DFT results

Compound & Symmetry & Theory & Remark & Energy of mixing from GeS and GeSe in the R3m structure [meV/atom] \\
\hline
Ge2SeS & Pm, no. 6 & DFT (LDA) & doubtful: it includes the strain energy of another functional's geometry & 7.055 \\